DFT results

Ag2ZnSnTe4 (I-4) (temperature: 300) was studied in GGA-PBEsol, where its share of the heat-carrying phonons' scattering that is by four-phonon collisions at 300 K by the Boltzmann equation in PBEsol equals 26.0 % and its free path beyond which half of the heat is carried at 300 K by the Boltzmann equation in PBEsol equals 118.4 nm.
Within GGA-PBEsol, Ti3Al2O (P4_132) (temperature: 300) is found to have a share of the heat-carrying phonons' scattering that is by four-phonon collisions at 300 K by the Boltzmann equation in PBEsol of 3.0 % and a free path beyond which half of the heat is carried at 300 K by the Boltzmann equation in PBEsol of 56.9 nm.
Within GGA-PBEsol, CaNiP2O7 (P-1) (temperature: 300) is found to have a share of the heat-carrying phonons' scattering that is by four-phonon collisions at 300 K by the Boltzmann equation in PBEsol of 15.3 % and a free path beyond which half of the heat is carried at 300 K by the Boltzmann equation in PBEsol of 5.8 nm.